According to r2SCAN, SiB2S3 (space group Im-3) has a ΔE_f of -0.56 eV atom⁻¹.
According to r²SCAN+D4, AgAuSe (space group Fddd) has a ΔE_f of -0.07 eV atom⁻¹.
At the r2SCAN level, Sc2Os3Ge (space group R-3m) shows a ΔE_f of -0.38 eV atom⁻¹.
At the r2SCAN level, HfFe3 (space group P63/mmc) shows a ΔE_f of -0.15 eV atom⁻¹.
According to r2SCAN, rock salt yttrium monosulfide (space group Fm-3m) has a ΔE_f of -2.26 eV atom⁻¹.
According to r²SCANh, Cs7Li4TlTa4O16 (space group P1) has a ΔE_f of -2.45 eV atom⁻¹.
At the r2SCAN level, CoNi3Si8 (space group R-3m) shows a ΔE_f of -0.39 eV atom⁻¹.
According to r2SCAN, PdP2 (space group Pa-3) has a ΔE_f of -0.44 eV atom⁻¹.
At the r2SCAN level, Ba2Os3Si5 (space group Ibam) shows a ΔE_f of -0.24 eV atom⁻¹.
According to r2SCAN, WRuB4 (space group Pmma) has a ΔE_f of -0.36 eV atom⁻¹.
At the HSE06 level, TlTa3O8F2 (space group Cmmm) shows a ΔE_f of -2.50 eV atom⁻¹.
At the r2SCAN level, Rb4KBa (space group P4/mmm) shows a ΔE_f of 0.04 eV atom⁻¹.
According to HSE06, IrP2 (space group P21/c) has a ΔE_f of -0.92 eV atom⁻¹.
At the HSE06 level, NbSbO5 (space group P-1) shows a ΔE_f of -2.02 eV atom⁻¹.
According to HSE06, tin selenide (space group R3m) has a ΔE_f of -0.40 eV atom⁻¹. In the lab, SnSe (Pnma) shows a formation enthalpy of -88.7 kJ/mol (298.15 K).
According to r²SCAN+rVV10, HgSeS (space group P213) has a ΔE_f of -0.04 eV atom⁻¹.
According to r2SCAN, LiSiBO4 (space group I-4) has a ΔE_f of -2.77 eV atom⁻¹.
At the r2SCAN level, Nb6InSi (space group Pmna) shows a ΔE_f of -0.23 eV atom⁻¹.
According to HSE06, Na3BSe3 (space group C2/c) has a ΔE_f of -0.89 eV atom⁻¹.
At the r2SCAN level, rhodium ditelluride (space group Pnma) shows a ΔE_f of -0.44 eV atom⁻¹.
According to r2SCAN, Ca3InTe4 (space group Pm-3m) has a ΔE_f of -1.52 eV atom⁻¹.
According to r²SCAN+U+rVV10, Ni6PtO8 (space group Fm-3m) has a ΔE_f of -1.10 eV atom⁻¹.
According to HSE06+D3, GeSbSe3 (space group R-3) has a ΔE_f of -0.26 eV atom⁻¹.
At the PBEsol level, MoAlSi (space group P3112) shows a ΔE_f of -0.45 eV atom⁻¹.
According to r²SCAN+U, Pb2FeNbO6 (space group I4mm) has a ΔE_f of -2.04 eV atom⁻¹.
According to r2SCAN, Fe2Al3Te2 (space group P2/m) has a ΔE_f of -0.28 eV atom⁻¹.
At the r2SCAN level, Hf5O2N5 (space group C2/m) shows a ΔE_f of -2.35 eV atom⁻¹.
According to r²SCAN+rVV10, ZnO2 (space group Pa-3) has a ΔE_f of -0.95 eV atom⁻¹. As measured, it has a formation enthalpy of -300 kJ/mol.
According to r2SCAN, ScTaC2 (space group R-3m) has a ΔE_f of -0.83 eV atom⁻¹.
According to PBEsol, Li4Mg4Pt3AuIn4 (space group P-43m) has a ΔE_f of -0.60 eV atom⁻¹.
At the r2SCAN level, TmTa5B12 (space group Pmmm) shows a ΔE_f of -0.73 eV atom⁻¹.
According to HSE06+D3, zinc nitrate (space group R-3) has a ΔE_f of -0.53 eV atom⁻¹. In experiments on Zn(NO3)2 (Pa-3), the formation enthalpy is -483.7 kJ/mol, or -0.557 eV/atom (298 K).